Q: What does ωB97M-V//ωB97X-D3(BJ) give for the gas-phase dissociation Hf(allyl)(NMe2)3⁺ → Hf(NMe2)3⁺ + allyl (remark: not checked against measurements)?
A: The 0 K dissociation energy is 1.61 eV.

Task: estimate the ωB97M-V//ωB97X-D3(BJ) result for the gas-phase dissociation YCl3(thf)⁻ → YCl3⁻ + THF (thf: tetrahydrofuran) (remark: not checked against measurements).
Answer: 0 K dissociation energy 0.43 eV

Task: estimate the ωB97M-V//ωB97X-D3(BJ) result for the gas-phase dissociation TeMe(NEt2)⁺ → Te(NEt2) + CH3⁺ (remark: not checked against measurements; the ion is at best metastable).
Answer: 0 K dissociation energy 4.80 eV

Q: What does ωB97M-V//ωB97X-D3(BJ) give for the gas-phase dissociation ScCl3(py)⁺ → ScCl3 + pyridine⁺ (py: pyridine) (remark: not checked against measurements)?
A: The 0 K dissociation energy is 1.09 eV.

Q: What does ωB97M-V//ωB97X-D3(BJ) give for the gas-phase dissociation GeH3(hmds)⁻ → GeH3⁻ + hmds (hmds: bis(trimethylsilyl)amido) (remark: not checked against measurements; the ion is at best metastable)?
A: The 0 K dissociation energy is 1.65 eV.

Q: What does ωB97M-V//ωB97X-D3(BJ) give for the gas-phase dissociation Zr(NMe2)3(O2CH)⁺ → Zr(NMe2)3⁺ + O2CH (remark: not checked against measurements)?
A: The 0 K dissociation energy is 4.07 eV.

Task: estimate the ωB97M-V//ωB97X-D3(BJ) result for the gas-phase dissociation Co(acac)(C4H6)⁺ → Co(C4H6)⁺ + acac (acac: acetylacetonato, ligand: butadiene) (remark: not checked against measurements; a ground state's spin is unsure).
Answer: 0 K dissociation energy 4.07 eV

Task: estimate the ωB97M-V//ωB97X-D3(BJ) result for the gas-phase dissociation Cr(CO)4(NCMe)⁻ (rearranged) → Cr(CO)3(NCMe)⁻ + CO (NCMe: acetonitrile) (remark: not checked against measurements; the double hybrid and the other functionals disagree; the ion may have a lower form).
Answer: 0 K dissociation energy 0.80 eV

Q: What does ωB97M-V//ωB97X-D3(BJ) give for the gas-phase dissociation TeH(NiPr2)⁻ (in loosely held pieces) → TeH + NiPr2⁻ (remark: not checked against measurements)?
A: The 0 K dissociation energy is 1.64 eV.

Task: estimate the ωB97M-V//ωB97X-D3(BJ) result for the gas-phase dissociation LaCl2(OtBu)⁺ → LaCl(OtBu)⁺ + Cl (remark: not checked against measurements).
Answer: 0 K dissociation energy 1.50 eV

Q: What does ωB97M-V//ωB97X-D3(BJ) give for the gas-phase dissociation La(NH2)(NMe2)2⁺ → La(NH2)(NMe2) + NMe2⁺ (rearranged) (remark: not checked against measurements)?
A: The 0 K dissociation energy is 2.63 eV.

Task: estimate the ωB97M-V//ωB97X-D3(BJ) result for the gas-phase dissociation BMe2(OPh)⁺ → BMe2 + OPh⁺ (remark: not checked against measurements).
Answer: 0 K dissociation energy 5.39 eV

Q: What does ωB97M-V//ωB97X-D3(BJ) give for the gas-phase dissociation BMe2(tBu)⁺ → BMe(tBu) + CH3⁺ (remark: not checked against measurements)?
A: The 0 K dissociation energy is 5.52 eV.

Q: What does ωB97M-V//ωB97X-D3(BJ) give for the gas-phase dissociation Sc(tBu)Cl2⁺ (rearranged) → ScCl2 + tBu⁺ (remark: not checked against measurements; unsure, as CCSD(T) disagrees)?
A: The 0 K dissociation energy is 1.54 eV.

Task: estimate the ωB97M-V//ωB97X-D3(BJ) result for the gas-phase dissociation Se(NEt2)(OH)⁻ → Se(NEt2)⁻ + OH (remark: not checked against measurements).
Answer: 0 K dissociation energy 1.33 eV

Q: What does ωB97M-V//ωB97X-D3(BJ) give for the gas-phase dissociation GeCl3(hfac)⁻ → GeCl2(hfac)⁻ (rearranged) + Cl (hfac: hexafluoroacetylacetonato) (remark: not checked against measurements)?
A: The 0 K dissociation energy is 2.11 eV.